Computed values

hawleyite (cadmium(II) sulfide) | r2SCAN0 | calculated band gap Eg 3.00 eV; vs lab value: band gap 2.4 eV (sphalerite)
N4NbTi2Zr in Pmm2, no. 25 | mBEEF (remark: doubtful: it includes the strain energy of another functional's geometry) | formation energy from the elements -1.56 eV per atom
NbRuTiW in Pmmm, no. 47 | TM | formation energy from the elements -0.28 eV per atom
AgBrK2O in P4/mmm, no. 123, on the lattice of K2NaOBr | DD-RSH-CAM | calculated minimum direct energy gap 4.080 eV
BaO3Sb in R-3, no. 148 | r2SCAN+rVV10 | cell volume per atom 15.1 Å³ per atom
CdS2Zn in R3m, no. 160, -2.4% uniaxial strain along [0001] | r2SCAN0 | calculated band gap Eg 3.49 eV
GeZn in Cm, no. 8 | PET-MAD-S 1.6 (machine-learned potential) | cell volume per atom 19.4 Å³ per atom
VGaO2 in R-3m | r2SCAN (remark: doubtful: the cells may be in different spin or electronic states, so their differences needn't come from the stated change) | formation energy from the elements -1.88 eV per atom
Ti3As4 in Pnma | PBEsol | DOS near EF (about ±0.4 eV) 0.548 states/eV per atom
Ag2AlBO4 in I-4 | r2SCAN | cell volume per atom 10.9 Å³ per atom
InGaAl4P6 in P3m1, -3% biaxial strain in the (0001) plane | LDA | calculated band gap Eg 0.63 eV
HfRu3TaTi in P3m1, no. 156 | PBEsol (remark: without LO-TO splitting) | maximum zone-center phonon frequency (no LO-TO splitting) 232 1/cm
NNiSnSr in P4/nmm, no. 129 | r2SCAN (remark: doubtful) | DOS near EF (about ±0.2 eV) 0.252 states/eV per atom
Mg3Zn3S4Se2 in P3m1, on the lattice of Cd3Zn3S4Se2 | WC | calculated band gap Eg 1.51 eV
GeIn2O7Si in P21, no. 4 | AM05 | electron band mass 0.30 m₀
Au2MgSrZn2 in P-3m1, no. 164 | SCAN+rVV10 | cell volume per atom 20.3 Å³ per atom